Calculated properties

[transition-state theory with Eckart tunneling on CCSD(T)//ωB97X-D3(BJ)] TiF3 + GeH3F abstraction channel of the gas-phase TiF4 + GeH3 reaction (remark: not checked against measurements; its basis overbinds saddles with such heavy atoms, so the barrier is probably too low): log10 of the high-pressure-limit rate constant (cm³ molecule⁻¹ s⁻¹) at 100 °C = -20.6, log10 of the high-pressure-limit rate constant (cm³ molecule⁻¹ s⁻¹) at 200 °C = -18.9, log10 of the high-pressure-limit rate constant (cm³ molecule⁻¹ s⁻¹) at 300 °C = -17.8, log10 of the high-pressure-limit rate constant (cm³ molecule⁻¹ s⁻¹) at 400 °C = -17.0
[PBEsol on r²SCAN geometries] bare α-quartz SiO2(0001), siloxane-reconstructed, one impact of a neutral 50 eV Ar atom, incidence along the surface normal, lateral distance 1.66 Å to an O atom at the top and 1.59 Å to an O atom 0.2 Å below the top, slab temperature 0 K (remark: not checked against measurements; a longer run might end differently; one trajectory, not a mean): lasting ΔE: relaxed slab with Ar and whatever it lost, at rest, minus pristine slab and free Ar = 2.07 eV
[PBEsol + defect scattering theory] IrAl3 (P6_3/mmc, hexagonal), rearranged defect originating from N_Al, initially on the 4f Al site (remark: not checked against measurements; the lattice has imaginary phonons in one or more functionals; may not be converged with the cell's size; a host atom left its site as it relaxed; may depend on the cell's size): isotropic average of the dilute-limit defect resistivity per at.% = 67.6 μΩ cm per at.%
[r²SCAN on HSE06 geometries] 4H-SiC, titanium replacing silicon adjacent to chlorine replacing carbon, 4H polytype, charge 0, spin 1/2, on the quasi-cubic site of C and the quasi-cubic site of Si, about Cs symmetry, nucleus: Ti with 4 C at 1.96 to 2.39 Å, 1 Cl at 2.41 Å and 1 Si at 2.64 Å, part of the defect and with the most spin (remark: the ground state is unsure): integrated spin magnetization in the atom's Voronoi volume = 0.700 electrons
[harmonic transition-state theory on optB88-vdW//rev-vdW-DF2] elementary step Si2H6(ads) → SiH3SiH2(ads) + H(ads) on CsCl-structured RuSi(110) terminated by both Ru and Si, at CO precoverage of 6.2 nm⁻², A = 0.97 nm² (remark: the same calculation in rev-vdW-DF2 missed its lab check on clean surfaces' barriers; the saddle has no imaginary mode on a rigid slab; any barrier to entering the layer is left out): log10 of the reactive sticking coefficient at 300 °C, neglecting site blocking by the layer = -1.4
[LAK on r²SCAN geometries] amorphous In-Ga-Zn oxide (In:Ga:Zn = 5:1:6), Zn atom (bonded to 4 O; 2.83 Å from the defect) at an O vacancy holding one H (charge +1; as H on metal; the missing O was bonded to 2 In and 2 Zn; nearest metals Zn at 1.7 Å, In at 2.0 Å, In at 2.6 Å, Zn at 2.8 Å and Zn at 3.0 Å) (remark: such values missed their lab check; a learned potential made the glass): nuclear quadrupole coupling constant C_Q of ⁶⁷Zn = 44.3 MHz
[PBEsol ΔSCF on r²SCAN+rVV10 geometries] Ge(100)-2×1 surface saturated with H–Ge–Ge–OH dimers, all oriented the same way within a row, Al atom (in AlCl2; bonded to 2 Cl, and to 2 O of the surface) of the adsorbed product of the step O-H* + AlCl3 → O-AlCl2* + HCl, surface coverage 0.78 nm⁻² (remark: its lab check passed, but had no case like this; its calibration, in a metal, may not carry over; the product may have lower forms): Al 2p3/2 BE (vs. E_vac of the adsorbate-free surface, one-point calibration to experiment) = 78.82 eV
[PBEsol ΔSCF on r²SCAN+rVV10 geometries] clean W(110), Cl atom (in Cl3Si; bonded to Si) of the adsorbed product of the step SiCl4 → SiCl3* + Cl*, surface coverage 0.88 nm⁻² (remark: not checked against measurements; the product may have lower forms; a charge-transfer final state, so the main line may lie higher): BE(Cl 2p3/2) + Φ(adsorbate-free surface) − BE(Cl 2p3/2, Cl bonded to Si in SiCl4 gas) = -2.74 eV
[rev-vdW-DF2] substitutional Sc on one Si site 5.3 Å below the Si-terminated ZrSi2(021) surface, b > a > c (remark: this method missed its lab check on pure metals): E_f(Sc_Si) with respect to solid Sc and Si = 1.50 eV
[rev-vdW-DF2] clean Ag(111), ordered monolayer of the alkyne C10H18 (R-C≡CH → RCC* + ½ H2, R = octyl), surface density 4.63 molecules per nm², 1 in each cell (remark: this kind of calculation missed its lab check; such tilts were far too large): tail-group tilt (from surface normal) = 39 degrees
[r²SCAN+rVV10] hydroxylated anatase TiO2(001), with 4.7 terminal OH per nm², surface O atom (bonded to 2 Ti, and to Si of the adsorbate; 1.1 Å below the adsorbate-free surface's top heavy atom) beside intact adsorbed trisilylamine, coverage 0.78 per nm² (remark: the real surface's full reconstruction is left out): d_min(O–Ti) = 1.95 Å, largest bond length d(O–Ti) = 2.04 Å, length of the O-Si bond to the adsorbed species = 1.68 Å
[optB88-vdW//rev-vdW-DF2] reaction Ru(tmm)(CO)3* → Ru(tmm)(CO)2* + CO* on Ru(10-15) precovered with 8.9 CO per nm², 1.69 nm² cell, tmm: trimethylenemethane (remark: the same calculation in rev-vdW-DF2 missed its lab check on clean surfaces' barriers): E_TS relative to the gas-phase reactant = -2.39 eV